compound	space group	theory	modulus of elasticity in shear [GPa]	Young's modulus (Y) [GPa]
YCsTe₂	No. 194	r²SCAN+rVV10	18	45